DFT results

CsBF4 (Pnma), (010) surface, 8.7 Å film / DFT-r2SCAN / E<sub>vac</sub> − E<sub>VBM</sub>: 8.8 eV